Computed values

Compound & Space group & Theory & Volume [Å3/atom] \\
\hline
Mg3Ta2Mo2Si2N10 & P-3m1, #164 & r²SCAN & 10.2 \\